First-principles data

compound; symmetry; case; functional; result
Zr8OsRu; P-1; uniaxial strain ∥ [001]: +1.6%; PET-OMat-S (machine-learned potential); "energy relative to the unstrained cell 2.161 meV/atom; uniaxial stress, positive in tension 2.026 GPa"
FeSi-type RuSi; P2_13; +1.5% equibiaxial strain in (111), other strain components zero; MACE-MPA-0 (machine-learned potential); "energy relative to the unstrained cell 8.134 meV/atom; mean in-plane stress, positive in tension 6.109 GPa"
MnCoNi6; Pmm2; +0.75% uniaxial strain along [001]; SevenNet-l3i5 (machine-learned potential); "energy relative to the unstrained cell 0.444 meV/atom; uniaxial stress, positive in tension 1.725 GPa"
Fe3Co3Pt2; Fmmm; -2.25% (010) biaxial strain; SevenNet-l3i5 (machine-learned potential); "energy relative to the unstrained cell 13.36 meV/atom; mean in-plane stress, positive in tension -7.936 GPa"
Cd2Al2Se3Te2; P-3m1; -3% biaxial strain in the (0001) plane; r2SCAN+D3(BJ); "energy relative to the unstrained cell 17.11 meV/atom; mean in-plane stress, positive in tension -3.400 GPa"
CrCo8; I4/mmm; uniaxial strain ∥ [100]: +1.6%; MEAM (force field); "energy relative to the unstrained cell 1.796 meV/atom; uniaxial stress, positive in tension 3.202 GPa"
Ag2ZnSnS3Te; Cm; shear strain of +3% between the [100] and [010] directions; DFT-PBEsol; "energy relative to the unstrained cell 0.588 meV/atom; shear stress 0.260 GPa"
BaCu3O4; Cmmm; uniaxial strain ∥ [100]: -2.25%; PET-OMat-S (machine-learned potential); "energy relative to the unstrained cell 4.628 meV/atom; uniaxial stress, positive in tension -4.189 GPa"
Cu2HgSiS2TeSe; P1; -4.5% (001) biaxial strain; PET-OMAD-S (machine-learned potential); "energy relative to the unstrained cell 19.77 meV/atom; mean in-plane stress, positive in tension -3.394 GPa"
CeIr3B; Pm-3m; -1.6% (001) biaxial strain; MACE-MPA-0 (machine-learned potential); "energy relative to the unstrained cell 9.212 meV/atom; mean in-plane stress, positive in tension -6.157 GPa"
Ba2Si3O8; P21; +0.75% biaxial strain in the (001) plane; DFT-PBEsol; "energy relative to the unstrained cell 0.532 meV/atom; mean in-plane stress, positive in tension 0.725 GPa"
SiCl3; R-3; shear strain of +2.25% between the [1-100] and [11-20] directions; rev-vdW-DF2; "energy relative to the unstrained cell 0.313 meV/atom; shear stress 0.151 GPa"
Cu2SiSe3; Cc; +2.25% biaxial strain in the (010) plane; MACE-MPA-0+D3(BJ) (machine-learned potential); "energy relative to the unstrained cell 6.870 meV/atom; mean in-plane stress, positive in tension 2.389 GPa"
NbF4; I4/mmm; +2% (001) biaxial strain; r2SCAN+D3(BJ); "energy relative to the unstrained cell 10.49 meV/atom; mean in-plane stress, positive in tension 6.063 GPa"
GeAs4STe6; P-3m1; +1.5% equibiaxial strain in (0001), other strain components zero; SCAN+rVV10; "energy relative to the unstrained cell 4.502 meV/atom; mean in-plane stress, positive in tension 1.835 GPa"
H6InGaN2F6; Cm; +1% (001) biaxial strain; PET-OMat-S+D3(BJ) (machine-learned potential); "energy relative to the unstrained cell 0.360 meV/atom; mean in-plane stress, positive in tension 0.568 GPa"